Simulation summary

rev-vdW-DF2//r2SCAN+rVV10 run on BCl3 on an amorphous SiO2 film surface with [OH] = 4.1 nm⁻², molecular adsorbate, areal density 0.69 nm⁻² (remark: the same calculation in r2SCAN+rVV10 missed its lab check; one small patch, and a learned potential made the glass; the surface is metastable, as it has a lower form) finished: adsorption energy (negative if bound) = -0.71 eV